{"formula": "low-density a-InGaZnO4 (ρ = 5.53 g/cm³)", "case": "O atom (bonded to 2 In and 1 Zn at 1.94 to 2.07 Å), defect-free, quenched sample 5", "xc": "DFT-r2SCAN", "remark": "such values missed their lab check; a learned potential made the glass", "C_Q (e²qQ/h) of ¹⁷O [MHz]": 4.75, "EFG tensor asymmetry": 0.07}